DFT results

- TaAl in Pm-3m: r²SCAN formation energy per atom 0.07 eV atom⁻¹; vs experiment: TaAl (phase not stated): formation enthalpy = -19.2 kcal/mol (298 K)
- B2NP in P3m1, trigonal: GGA-PBEsol formation energy per atom -0.34 eV atom⁻¹
- Ni2TiB in Fm-3m, cubic: GGA-PBEsol formation energy per atom -0.19 eV atom⁻¹
- CuWTa2 in P4/mmm, tetragonal: MACE-MPA-0 (machine-learned potential) formation energy per atom 0.02 eV atom⁻¹